sodium neptunium oxide Na4NpO5 in No. 87, Cl_O center (6-fold site), substitution level 1/20; BLYP+U; total magnetic moment per cell 5.001 Bohr magnetons; maximum atom-resolved spin moment 1.840 Bohr magnetons
r-BN in R3m, neutral H interstitial, 50-atom cell; rVV10; total magnetic moment per cell 0.983 Bohr magnetons; maximum atom-resolved spin moment 0.046 Bohr magnetons
Ga2Al5P7 in R3m, Se substituting for P (site 5 of 7), 1 in 21; N12 (remark: doubtful); total magnetic moment per cell 0.139 Bohr magnetons; maximum atom-resolved spin moment 0.002 Bohr magnetons
B2CaGeO6 in No. 148, Bi_Ge center, substitution level 1/4; r²SCAN+rVV10; total magnetic moment per cell 1 Bohr magnetons; maximum atom-resolved spin moment 0.173 Bohr magnetons
indium gallium aluminum nitride In3Ga4AlN8 in No. 160, V_Ga^{×} center (site 2 of 4), calculated in a cell of 48 atoms; r²SCAN+D4; total magnetic moment per cell 3 Bohr magnetons; maximum atom-resolved spin moment 0.615 Bohr magnetons
CsKSiH6 in F-43m, neutral K interstitial, 72-atom cell; HSE06 hybrid DFT (remark: doubtful); total magnetic moment per cell 1 Bohr magnetons
Ba2GeSe4 in No. 11, Fe_Ge center, substitution level 1/4; DFT-LDA; total magnetic moment per cell 4 Bohr magnetons; maximum atom-resolved spin moment 2.879 Bohr magnetons
BrI2NbO in No. 5, V_Br^{×} center, calculated in a cell of 30 atoms; r²SCAN+D3(BJ)-ATM; total magnetic moment per cell 1 Bohr magnetons
Mg4N12P6S in No. 217, Ag_Mg center, with 12.5% silver; v2-sregTM; total magnetic moment per cell 1.004 Bohr magnetons; maximum atom-resolved spin moment 0.280 Bohr magnetons
CrNi7 intermetallic in No. 187, Ag_Ni center (site 1 of 3), substitution level 1/21; SCAN+rVV10 (remark: doubtful); total magnetic moment per cell 21.01 Bohr magnetons
rubidium lithium chromium oxide RbLiCrO4 in No. 159, F_O center (5-fold site), with 4.17% fluorine; r2SCAN meta-GGA; total magnetic moment per cell 1 Bohr magnetons; maximum atom-resolved spin moment 0.831 Bohr magnetons
calcium nickel oxide CaNi4O8 in No. 166, Se_O center (site 1 of 2), substitution level 1/16; r²SCAN+rVV10; total magnetic moment per cell 3.97 Bohr magnetons; maximum atom-resolved spin moment 1.691 Bohr magnetons
rhombohedral Sb2Te3, Ni_Sb center, substitution level 1/14; HSE06 hybrid DFT (remark: doubtful: the k-mesh, or the interpolation on it, may be too coarse); total magnetic moment per cell 3 Bohr magnetons
Cs2LuAgCl6 in Fm-3m, neutral Ag vacancy, 40-atom cell; GGA-PBEsol; total magnetic moment per cell 1 Bohr magnetons; maximum atom-resolved spin moment 0.138 Bohr magnetons
AgCNO in No. 11, Se_Ag center, substitution level 1/8; rVV10; total magnetic moment per cell 1 Bohr magnetons; maximum atom-resolved spin moment 0.300 Bohr magnetons
RbLiCl2 in Cmcm, Se substituting for Cl (4-fold site), 1 in 24; r²SCAN+rVV10; total magnetic moment per cell 1 Bohr magnetons; maximum atom-resolved spin moment 0.597 Bohr magnetons